Calculated properties

VOF2 (Imm2), sheet, 1 layer by r2SCAN+D3(BJ) → total magnetic moment per atom 0.25 Bohr magnetons per atom
Nb$_3$WAl$_2$C$_2$ (niobium tungsten aluminum carbide) (P3m1), substitutional boron impurity at the carbon site (next to 6 Nb), on 1 of 8 sublattice sites by r2SCAN+SOC (remark: doubtful: it includes the strain energy of another functional's geometry) → substitution energy 0.38 eV